Calculated properties

1. Ga2NP in Pmc21, #26: PBE (remark: doubtful: the gap is so narrow that the bands may be crossed or inverted) computed E_gap 0.14 eV
2. ordered Mg0.5Zn0.5Se in Cm, #8: PBE computed smallest direct gap 1.882 eV
3. CdAs2SnS6, 2D sheet, lattice fixed to that of CdP2SnS6: PBEsol computed E_gap 0.94 eV
4. Ru2GaP in P21, #4, under uniaxial strain of -3% in the [001] direction, other dimensions fixed: LDA (remark: doubtful: the gap is so narrow that the bands may be crossed or inverted) computed E_gap 0.05 eV
5. ordered Hf0.5Zr0.5O2 in Pc, #7: PBEsol (remark: doubtful) average electron effective mass 2.00 m0
6. cubic potassium tantalate, biaxial ε∥ = -2%, (001) plane: PBEsol (remark: without LO-TO splitting) ω_max(Γ) 604 1/cm [observed: unstrained KTaO3 (cubic perovskite, Pm-3m): highest zone-centre phonon 838 cm⁻¹ (232 K, infrared reflectance)]
7. ordered Sn0.3Ge0.4Si0.3 in R3m, #160: PET-OMat-S (machine-learned potential) bulk modulus 54 GPa
8. CsAuF2 in R-3m, #166: PBEsol+U (remark: doubtful: the gap is so narrow that the bands may be inverted) orientationally averaged effective hole mass (harmonic average) 1.806 m0
9. FeSe, sheet, +1.5% biaxial strain in its plane: PET-OMat-S (machine-learned potential) (remark: without LO-TO splitting) ω_max(Γ) 302 1/cm
10. Mo2Se3Te in P3m1, +1.5% biaxial strain in the (0001) plane, other dimensions held: PBE+D3(BJ) (remark: without LO-TO splitting) ω_max(Γ) 337 1/cm
11. Li2WO3 in C2/c, on the lattice of Li2CrO3: PBE mean nearest-neighbor separation 1.930 Å, ⟨d⟩ from the W site to its 6 NNs 2.050 Å
12. ordered Cd0.5Zn0.5Se0.5Te0.5 in R3m, #160: MACE-MPA-0+D3(BJ) (machine-learned potential) average volume per atom 28.7 Å3/atom